Simulation summary

Crystal; Symmetry; Functional; Calculated energy gap [eV]
K₃MoO₅; No. 129; HSE06; 3.5
RbBaBiTeO6; F-43m; HSE06; 2.5
GeSc₅Te₄; No. 87; r2SCAN+rVV10; 0.0
α-indium(I) chloride; No. 198; HSE06; 2.6